DFT results

At the PW6B95-D3(BJ)//ωB97X-D3(BJ) level, the gas-phase ligand-exchange reaction Ti(N(CH3)2)4 + SiH(CH3)3 → TiH(N(CH3)2)3 + Si(CH3)3(N(CH3)2) (remark: not checked against measurements; a lower saddle may exist) shows a Δ‡H at 298 K (singlet PES, referenced to separated reactants) of 58.9 kJ/mol.